According to r²SCAN+D3(BJ)+SOC, the (010) surface of orthorhombic HfTa2C2 in Immm (thickness t = 6.5 Å) has a γ_surf of 2.67 J m-2.
According to EAM (force field), the (110) surface of FePt2Au in P4/mmm (7.8 Å film) has a γ_surf of 1.99 J m-2.
According to DFT-r2SCAN, the (001) surface of AgGaOS in P21/c (8.7 Å film) (remark: doubtful: it includes the strain energy of another functional's geometry) has a γ_surf of 0.52 J m-2.
According to DFT-PBEsol, the (11-20) surface of hexagonal V4SnC2Se in P-6m2 (thickness t = 4.6 Å) has a γ_surf of 2.09 J m-2.
According to OFR2, the (111) surface of ScRh3 in Pm-3m (4.5 Å film) (remark: doubtful: it includes the strain energy of another functional's geometry) has a γ_surf of 2.06 J m-2.
At the DFT-r2SCAN level, the (110) surface of monoclinic WCr5 in C2/m (thickness t = 11.0 Å) shows a γ_surf of 3.74 J m-2.
At the PET-MAD-S 1.6 (machine-learned potential) level, the (110) surface of cubic MgZrPdAg in F-43m (thickness t = 13.9 Å) shows a γ_surf of 1.29 J m-2.
According to HSEsol, the (11-20) surface of trigonal HfTiN in P3m1 (thickness t = 6.2 Å) (remark: doubtful: it includes the strain energy of another functional's geometry) has a γ_surf of 2.57 J m-2.
At the vdW-DF-C09 level, the (001) surface of lithium tungstate-IV in C2/c (thickness t = 12.5 Å) (remark: doubtful: it includes the strain energy of another functional's geometry) shows a γ_surf of 0.76 J m-2.
At the HSEsol level, the (001) surface of AuZn5 in P21/m (11.3 Å film) (remark: doubtful: it includes the strain energy of another functional's geometry) shows a γ_surf of 1.04 J m-2.
At the SevenNet-0 (machine-learned potential) level, the (11-20) surface of hexagonal RbCaCO3F in P-6m2 (thickness t = 5.1 Å) shows a γ_surf of 0.36 J m-2.
At the LDA (VWN) level, the (001) surface of monoclinic Pd3AuCu in C2/c (thickness t = 6.7 Å) (remark: doubtful: it includes the strain energy of another functional's geometry) shows a γ_surf of 1.75 J m-2.
According to HSE12, the (010) surface of orthorhombic V4NiGa in Cmmm (thickness t = 6.2 Å) (remark: doubtful: it includes the strain energy of another functional's geometry) has a γ_surf of 3.87 J m-2.
At the MS0 level, the (100) surface of In2Se5 in I4/m (7.3 Å film) (remark: doubtful: it includes the strain energy of another functional's geometry) shows a γ_surf of 0.13 J m-2.
According to HISS, the (0001) surface of rhombohedral Co3Ga2Al2 in R-3m (thickness t = 19.2 Å) (remark: doubtful: it includes the strain energy of another functional's geometry) has a γ_surf of 1.65 J m-2.
At the PBEsol+U level, the (010) surface of monoclinic FeSeS in P21/c (thickness t = 13.8 Å) (remark: doubtful: it includes the strain energy of another functional's geometry) shows a γ_surf of 1.14 J m-2.
According to DFT-r2SCAN, the (100) surface of orthorhombic BaY2NiO5 in Immm (thickness t = 5.6 Å) (remark: not the ground state) has a γ_surf of 1.49 J m-2.
At the DFT-HSE06 level, the (010) surface of orthorhombic NbRu3Ni2Al4 in Amm2 (thickness t = 4.2 Å) (remark: doubtful: it includes the strain energy of another functional's geometry) shows a γ_surf of 2.33 J m-2.
At the r²SCAN+SOC level, the (001) surface of Ta3Nb8 in C2/m (18.6 Å film) (remark: doubtful: it includes the strain energy of another functional's geometry) shows a γ_surf of 2.67 J m-2.
According to DFT-HSE06, the (11-20) surface of HgZn2S2Se in R3m (5.9 Å film) has a γ_surf of 0.25 J m-2.
According to HISS, the (001) surface of monoclinic MgY2F8 in C2/m (thickness t = 12.9 Å) (remark: doubtful: it includes the strain energy of another functional's geometry) has a γ_surf of 0.72 J m-2.
At the SCAN+rVV10 level, the (100) surface of tetragonal Zr2Rh2Ag in P4/mbm (thickness t = 3.7 Å) (remark: doubtful: it includes the strain energy of another functional's geometry) shows a γ_surf of 2.13 J m-2.
At the DFT-PBEsol level, the (100) surface of tetragonal Hg2SiS4 in I-42m (thickness t = 8.7 Å) shows a γ_surf of 0.21 J m-2.
According to BEEF-vdW, the (0001) surface of trigonal Sr2PtSn6 in P-3m1 (thickness t = 18.0 Å) (remark: doubtful: it includes the strain energy of another functional's geometry) has a γ_surf of 0.58 J m-2.
According to DFT-r2SCAN, the (001) surface of tetragonal Pd4Ag5 in I4/mmm (thickness t = 7.9 Å) has a γ_surf of 1.36 J m-2.
At the DFT-r2SCAN level, the (101) surface of tetragonal BiTeS2O in P4/nmm (thickness t = 11.3 Å) shows a γ_surf of 0.35 J m-2.
At the WC level, the (10-10) surface of hexagonal MgSc2B6 in P6/mmm (thickness t = 18.6 Å) (remark: doubtful: it includes the strain energy of another functional's geometry) shows a γ_surf of 3.28 J m-2.
At the DFT-HSE06 level, the (010) surface of monoclinic Sr2ZnGa2 in C2/m (thickness t = 7.1 Å) (remark: doubtful: it includes the strain energy of another functional's geometry) shows a γ_surf of 0.76 J m-2.
According to DFT-PBEsol, the (001) surface of tetragonal Sr2AlO4 in I4/mmm (thickness t = 6.2 Å) has a γ_surf of 0.63 J m-2.
At the DFT-HSE06 level, the (0001) surface of rhombohedral V2WMo2 in R-3m (thickness t = 8.9 Å) (remark: doubtful: it includes the strain energy of another functional's geometry) shows a γ_surf of 3.31 J m-2.
According to MACE-MPA-0 (machine-learned potential), the (001) surface of NaCl-type neptunium monosulfide (thickness t = 5.4 Å) has a γ_surf of 0.82 J m-2.
At the vdW-DF-C09 level, the (11-20) surface of rhombohedral KTO in R-3 (thickness t = 10.9 Å) (remark: doubtful: it includes the strain energy of another functional's geometry) shows a γ_surf of 0.76 J m-2.